Computed values

* CaBiCrO5 [Pbca]: r2SCAN+U theoretical specific capacity for lithium insertion 69 mAh/g
* TbVO3 [Pnma]: r2SCAN+U theoretical specific capacity for lithium insertion 101 mAh/g
* Bi2NiO6 [P42/mnm]: r2SCAN+U theoretical specific capacity for lithium insertion 91 mAh/g
* K2UO4 (potassium monouranate) [I4/mmm]: DFT-r2SCAN theoretical specific capacity for lithium insertion 69 mAh/g
* Mn2Sn3O8 [P63mc], element: Li: derived from the filling of voids (a learned potential's choice of filling) theoretical specific capacity for lithium insertion 22 mAh/g
* Ca2Ni3O8 [C2/m]: derived from the filling of voids (a learned potential's choice of filling) theoretical specific capacity for lithium insertion 69 mAh/g